| Formula | Symmetry | Case | Theory | Remark | Surface energy [J/m2] |
|---|---|---|---|---|---|
| Cr$_5$Si$_3$ (012) | F222, No. 22 | - | r²SCAN | - | 1.80 |
| Ni$_3$Pd$_5$Ag (801) | I4mm, No. 107 | - | r²SCAN | - | 1.45 |
| Cr23C6-type Co$_{20}$Al$_3$B$_6$ (100) | - | - | PBEsol | - | 3.08 |
| As$_4$Te$_4$ (110) | P2$_1$/c, No. 14 | - | r2SCAN+rVV10 | - | 0.20 |
| VRu$_3$Si$_2$ (113) | P4/nmm, No. 129 | - | r²SCAN | - | 1.98 |
| Fe3Rh | Fm-3m | (110) surface | r²SCAN | - | 2.41 |
| Mn$_2$FeO$_3$ (011) | Ibam, No. 72 | - | r²SCAN | - | 0.82 |
| AsF$_5$ (0001) | R32, No. 155 | - | r2SCAN+rVV10 | - | 0.09 |
| B2 VMn (211) | - | - | r²SCAN | - | 2.45 |
| KFe4N4 | I4/m | (130) surface | r²SCAN | - | 0.82 |
| Zr3SiO8 | I-42m | (112) surface | r²SCAN | - | 1.54 |
| FeInO3 | Pna21 | (112) surface | r²SCAN | may be polar | 1.21 |